First-principles data

Sc₂Rh₂Zn (Immm) by r2SCAN → zz component of the Sc electric-field-gradient tensor in its principal axis system -2.71 ×10²¹ V/m², η of the EFG at Sc 0.07, Sc quadrupolar coupling magnitude 14.4 MHz, highest Sc NQR frequency 3.09 MHz, zz component of the Rh electric-field-gradient tensor in its principal axis system -14.3 ×10²¹ V/m², η of the EFG at Rh 0.99
Mg₃Mo₂O₈(OH)₂ (P2₁/c) by r2SCAN → zz component of the Mo electric-field-gradient tensor in its principal axis system -4.13 ×10²¹ V/m², η of the EFG at Mo 0.68, Mo quadrupolar coupling magnitude 2.20 MHz, highest Mo NQR frequency 0.613 MHz, zz component of the H electric-field-gradient tensor in its principal axis system 4.18 ×10²¹ V/m², η of the EFG at H 0.01
C₄H₁₂AgCsN₂O₈S₄ (C2/c) by r2SCAN+rVV10 → zz component of the N electric-field-gradient tensor in its principal axis system -8.71 ×10²¹ V/m², η of the EFG at N 0.79, N quadrupolar coupling magnitude 4.30 MHz, highest N NQR frequency 4.08 MHz
IrZn₃ (P6₃/mmc) by r2SCAN → zz component of the Zn electric-field-gradient tensor in its principal axis system 3.12 ×10²¹ V/m², η of the EFG at Zn 0.56, Zn quadrupolar coupling magnitude 9.21 MHz, highest Zn NQR frequency 2.62 MHz
NiGeSe (Pca2₁) by r2SCAN → zz component of the Ni electric-field-gradient tensor in its principal axis system -2.02 ×10²¹ V/m², η of the EFG at Ni 0.35, Ni quadrupolar coupling magnitude 7.89 MHz, highest Ni NQR frequency 4.03 MHz, zz component of the Ge electric-field-gradient tensor in its principal axis system 10.3 ×10²¹ V/m², η of the EFG at Ge 0.16
Ni₅Si (Cm) by r2SCAN → zz component of the Si electric-field-gradient tensor in its principal axis system 1.98 ×10²¹ V/m², η of the EFG at Si 0.12
CaAg₂Zn₄ (I4/mmm) by r2SCAN → zz component of the Ag electric-field-gradient tensor in its principal axis system -3.72 ×10²¹ V/m², η of the EFG at Ag 0.00, zz component of the Zn electric-field-gradient tensor in its principal axis system -2.24 ×10²¹ V/m², η of the EFG at Zn 0.18, Zn quadrupolar coupling magnitude 6.60 MHz, highest Zn NQR frequency 1.97 MHz
CuSnF₆ (P1̄) by r2SCAN → zz component of the Cu electric-field-gradient tensor in its principal axis system -26.4 ×10²¹ V/m², η of the EFG at Cu 0.02, Cu quadrupolar coupling magnitude 140 MHz, highest Cu NQR frequency 70.1 MHz, zz component of the Sn electric-field-gradient tensor in its principal axis system -9.97 ×10²¹ V/m², η of the EFG at Sn 0.08
Pd6Cu5Sb (Cmmm) by r2SCAN → zz component of the Sb electric-field-gradient tensor in its principal axis system -7.05 ×10²¹ V/m², η of the EFG at Sb 0.11, Sb quadrupolar coupling magnitude 92.5 MHz, highest Sb NQR frequency 27.7 MHz
Na₂Ra₄W₂O₁₁ (Amm2) by r2SCAN → zz component of the Ra electric-field-gradient tensor in its principal axis system -17.6 ×10²¹ V/m², η of the EFG at Ra 0.66
CsWH2F8 (P-1) by r2SCAN+U → zz component of the H electric-field-gradient tensor in its principal axis system 3.59 ×10²¹ V/m², η of the EFG at H 0.01, H quadrupolar coupling magnitude 0.248 MHz, highest H NQR frequency 0.186 MHz
C₂H₄Ba₂F₂O₆S₂ (P2₁/c) by r2SCAN+rVV10 → zz component of the Ba electric-field-gradient tensor in its principal axis system 11.6 ×10²¹ V/m², η of the EFG at Ba 0.31, Ba quadrupolar coupling magnitude 66.4 MHz, highest Ba NQR frequency 33.7 MHz, zz component of the C electric-field-gradient tensor in its principal axis system 1.90 ×10²¹ V/m², η of the EFG at C 0.76
YMn₉Si₄ (I4/mcm) by r2SCAN → zz component of the Y electric-field-gradient tensor in its principal axis system 1.54 ×10²¹ V/m², η of the EFG at Y 0.00, zz component of the Si electric-field-gradient tensor in its principal axis system -2.33 ×10²¹ V/m², η of the EFG at Si 0.79
SrHfTeO₆ (P3̄1c) by r2SCAN → zz component of the Sr electric-field-gradient tensor in its principal axis system -1.95 ×10²¹ V/m², η of the EFG at Sr 0.00, Sr quadrupolar coupling magnitude 14.4 MHz, highest Sr NQR frequency 2.40 MHz, zz component of the Hf electric-field-gradient tensor in its principal axis system 19.3 ×10²¹ V/m², η of the EFG at Hf 0.00
Ba3PdIn3Sn2 (P-62m) by r2SCAN → zz component of the Sn electric-field-gradient tensor in its principal axis system -30.9 ×10²¹ V/m², η of the EFG at Sn 0.00
RbUOBr₄ (C2/m) by r2SCAN+rVV10 → zz component of the Rb electric-field-gradient tensor in its principal axis system 1.76 ×10²¹ V/m², η of the EFG at Rb 0.51, Rb quadrupolar coupling magnitude 5.68 MHz, highest Rb NQR frequency 2.96 MHz, zz component of the O electric-field-gradient tensor in its principal axis system 2.41 ×10²¹ V/m², η of the EFG at O 0.20